With HSE06 on r2SCAN+rVV10 geometries, we obtain for Li/Ga co-doped zinc-blende ZnO (16.7% Li and 16.7% Ga, as fractions of cation sites) (cell and ions relaxed to zero stress, single Zn32Li8Ga8O48 SQS cell) (remark: not checked against measurements) an energy relative to the wurtzite phase of 1.5 meV per formula unit. Calculations on Pt at the coincidence interface of Cu(111) with Si-terminated 3C-SiC(111) (one solute atom per 0.72 nm², matched at 13:9 surface cells, rotated by 13.9°, SiC strained by -1.4% and -1.4%) with DFT-r2SCAN (remark: not checked against measurements; an idealized interface, with no sites tried inside the SiC; the conductor would break within itself first) yield a solute segregation energy to the free Cu fracture surface relative to a substitutional site in bulk Cu (negative if bound) of -0.17 eV. With r2SCAN+rVV10, we obtain for the etch step (*N)SiF3 + Cl(g) → *N• + SiClF3(g) (Cl• breaking the last Si-N back bond, from the Si side; once the site has reacted with 2 HF) on β-Si3N4(0001) with 6.0 F and 6.0 NH per nm² (1.50 nm² cell) (remark: this method missed its lab check on barriers; semilocal DFT tends to lower or remove radicals' barriers; without the halogen atom's spin-orbit coupling) a transition state energy with respect to the separated reactants of 0.01 eV. Calculations on the reaction HBr* + O* → OH* + Br* on Mo/Si-terminated tetragonal MoSi2(110) with harmonic transition-state theory on optB88-vdW//rev-vdW-DF2 (remark: the same calculation in rev-vdW-DF2 missed its lab check on barriers) yield a base-10 logarithm of the per-site forward rate constant in s⁻¹ at 200 °C and unit coverages of 10.2, a base-10 logarithm of the per-site forward rate constant in s⁻¹ at 300 °C and unit coverages of 10.5, a base-10 logarithm of the per-site forward rate constant in s⁻¹ at 400 °C and unit coverages of 10.8 and a log10(k_rev/s⁻¹) at 300 °C, per site at unit coverages of 4.4. Calculations on the band of the rock of NH2 bonded to Al and Mo (one mode per cell) at the reacting site after the step N-H* + MoO2Cl2 → N-MoO2Cl* + HCl on AlN(10-10) slab with a single H adsorbed on every top-layer N and a single NH2 on every top-layer Al (A_cell = 0.9 nm²) with DFT-PBEsol (remark: the product may have lower forms; less sure, as it couples to atoms that were held) yield a wave number (harmonic) of 598 cm^-1. Calculations on the reaction cyclo[C(CH3)(SiH)CHCHCHCH]* → (MeCp)* + SiH* on Si-terminated ZrSi2(021) (axes c < a < b) with harmonic transition-state theory on optB88-vdW//rev-vdW-DF2 (remark: the same calculation in rev-vdW-DF2 missed its lab check on barriers) yield a log₁₀ of the forward rate constant k_f (s⁻¹) at 200 °C of 11.3, a log₁₀ of the forward rate constant k_f (s⁻¹) at 300 °C of 11.8, a log₁₀ of the forward rate constant k_f (s⁻¹) at 400 °C of 12.2 and a log10(k_rev/s⁻¹) at 300 °C, per site at unit coverages of 4.2. With LDA on r2SCAN+rVV10 geometries, we obtain for a shorted capacitor of tetragonal (P4mm) KNbO3 (001) between Ni-ended NiAl(001) electrodes (16 cation planes thick, ending in NbO2 below and KO above, CsCl-type NiAl strained to fit the film, abrupt single-domain model, polarized toward the top interface, reached by spontaneous reversal from the opposite polarity) (remark: the same calculation in HSE06 missed its lab check; sensitive to the k-mesh; carriers spilled into the film in r2SCAN+rVV10, so barriers and fields reflect a pinned band edge, not the interface) an electron SBH at the interface on the tail side of the polarization vector of -0.08 eV, a Φ_n (P pointing toward the interface) of -0.18 eV, a Φ_p (P pointing away from the interface) of 1.60 eV and a p-type SBH (polarization into the interface) of 1.70 eV. With DFT-r2SCAN, we obtain for a single additional Cl atom in Al3Hf (I4/mmm, #139) (on the Al sublattice, displacing the host Al, D0_22 type) a distance of the Cl defect from the nearest ideal Al lattice position of 0.01 Å. Calculations on the reaction hfac* → CF3C(O)CC(CF3)O* + H* on Rh(100) (hfac: hexafluoroacetylacetonate) with r2SCAN+rVV10//rev-vdW-DF2 (remark: the same calculation in rev-vdW-DF2 missed its lab check) yield an intrinsic activation energy of the surface step, from the adsorbed reactant of 0.54 eV. Calculations on the reaction In-O + H2S → In-SH + H-O of one molecule with one In-O bond in In2O3 glass (product, from one representative scissile bond (2.15 Å) with the attacked In centre bound to 6 O and the leaving-group O bound to 3 In at 90° and 119° to the scissile bond) with r2SCAN+rVV10 (remark: a learned potential made the glass; other bonds change too; the molecule falls apart with no barrier) yield a QTAIM charge of the attacked In center of 1.89 e, a Bader charge on the leaving O atom of -1.31 e, a q_Bader(S of the molecule) of -0.41 e and a Bader charge of the transferred hydrogen of 0.61 e. Calculations on one impact of a neutral 50 eV Ar atom on rearranged amorphous Al2O3 with F (incident along the surface normal, aim point 0.1 Å from the topmost Al, trajectory 0.84 Å from F (1.3 Å above the top) and 0.10 Å from a top Al, T = 0 K) with DFT-r2SCAN (remark: not checked against measurements; one trajectory, not a mean; a learned potential made the glass) yield an E_final − E_initial (relaxed slab + outgoing species at rest vs. untouched slab + free projectile) of 1.80 eV. With DFT-r2SCAN, we obtain for an N dangling bond (backed by three Ga) with added F near the interface of SiO2 on the polar faces of Al0.25Ga0.75N (1.1 Å into the Al0.25Ga0.75N from interface 2, the N face, (000-1), of Al0.25Ga0.75N against SiO2) (remark: one site in one model; the site was built around H, so may be tight; a lower structure may be missing; a nearby site is lower; a lower state of another sort isn't counted; not checked against measurements) an energy released on binding a free F atom, with the defect in charge state 0 both before and after of 1.64 eV and an energy gain upon attaching an isolated fluorine atom with the electron chemical potential at the VBM of Al0.25Ga0.75N of 1.64 eV.